Computed values

| formula | symmetry | system | functional | remark | result |
|---|---|---|---|---|---|
| Hf3 Rh1 Sb2 Zr3 | #189 | - | r2SCAN | - | lattice constant a 7.820 Å; c 3.630 Å; crystallographic density D_x 9.981 g/cc; average nearest-neighbor distance 2.836 Å |
| Ag6 Cu2 Zn1 | #69 | - | HSE06 | - | formation enthalpy 0.02 eV per atom |
| O8 Pt4 Zn1 | #166 | - | r2SCAN-L | - | D(E) averaged from about 0.4 eV below to about 0.4 eV above E_F 0.464 states/eV per atom |
| Pb2CdSnTe4 | R-3m | - | PBEsol | - | elastic constant C44 25.10 GPa; polycrystalline Poisson's ratio ν (Hill average) 0.316; longitudinal wave velocity of the polycrystalline aggregate 3.125 km s⁻¹; speed of sound (shear waves, polycrystal) 1.622 km s⁻¹; elastic Debye temperature θ_D 171.8 K |
| Ta1 Ti6 Zr1 | #38 | - | MACE-MPA-0 (machine-learned potential) | without LO-TO splitting | highest optical phonon frequency at Γ 169 cm-1 |
| Al1 Ga1 N4 Y2 | #12 | uniaxially strained by -0.5% along [010] | TASK | doubtful | electron band mass 0.38 m0 |
| B19 VPt | - | - | LDA | - | D(E) averaged from about 0.2 eV below to about 0.2 eV above E_F 0.993 states/eV per atom; average v_F 3.120 10⁵ m/s |
| Mg7Se6Te | R3m | - | WC | doubtful: it includes the strain energy of another functional's geometry | formation enthalpy -1.18 eV per atom |